Calculated properties

| Formula | System | Functional | Remark | Result |
|---|---|---|---|---|
| defective BaTiO3 in the perovskite structure with 1 O vacancy and 2 Ti-site Y per 8 f.u. | most favorable arrangement found, cell and ions relaxed, space group P1, referred to pseudo-cubic axes a ≤ b ≤ c | DFT (PBEsol) | the same calculation in PBEsol on the r2SCAN+rVV10 structure missed its lab check | optical dielectric constant along the a axis 5.12; relative permittivity at optical frequencies for E ∥ b 5.13; optical dielectric constant along the c axis 5.00 |
| HCl-induced splitting of the Si–N bond in a water-solvated silicon nitride cluster (Si(NH2)2F-NHSiH3) | 3 extra explicit H2O, [preassociated etchant] = 1 M, associative mechanism | ωB97M-V/SMD//B3LYP-D4 | this method missed its lab check | electronic energy ΔE of the third reaction intermediate (adduct) measured from the separated reactants -132.8 kJ/mol; electronic energy of the fourth transition state relative to the separated reactants (Si-Cl forms) -73.3 kJ/mol; relative electronic energy of intermediate 4 (adduct, separated reactants = 0) -85.4 kJ/mol; ΔE_elec(separated reactants → TS5, Si–N bond breaking) -58.0 kJ/mol; product complex (PC) electronic energy relative to infinitely separated reactants -100.3 kJ/mol |